Simulation summary

| Crystal | Case | Method | Remark | C 1s binding energy (referenced to the vacuum level of the adsorbate-free surface, calibrated to one measured line) [eV] |
|---|---|---|---|---|
| OH-terminated α-cristobalite SiO$_{2}$(101) bearing 4.9 single Si–OH groups per square nanometer | C atom (in C7H11HfN; bonded to 3 H and N; one of 2 alike) of the adsorbed product of the step O-Hf(C5H5)(NMe2)2* + H → O-Hf(C5H5)(NMe2)* + HNMe2 (earlier: HfCp(NMe2)3 binds at O-H and loses NMe2 as HNMe2), 0.61 nm⁻² coverage | r2SCAN ΔSCF on r2SCAN+rVV10 geometries | its lab check passed, but had no case like this; the product may have lower forms | 290.43 |